r²SCAN on HSE06 geometries predicts that a Ca-on-Ga substitution neighboring a Mn-on-Ga substitution in wurtzite gallium nitride (space group P6₃mc) (charge -1, spin 2, about Cs symmetry, nucleus: Ga with 4 N at 1.94 to 1.95 Å, 3.12 Å from the atom with the most spin, mean of 2 alike) (remark: the sign means little, as η is near 1) has a nuclear quadrupole coupling constant (NQCC) of gallium-69 of 2.27 MHz.
r²SCAN on HSE06 geometries predicts that Ta on Ga's site in beta-Ga2O3 (space group C2/m) (charge +1, spin 1/2, on the Ga site with 6 O at a mean 2.00 Å, about Cs symmetry, nucleus: Ga with 4 O at 1.82 to 1.90 Å, 3.38 Å from the atom with the most spin) (remark: sensitive to the k-mesh) has a nuclear quadrupole coupling constant (NQCC) of gallium-69 of 21.3 MHz and a N↑ − N↓ in the atom's Voronoi cell of 0.002 electrons.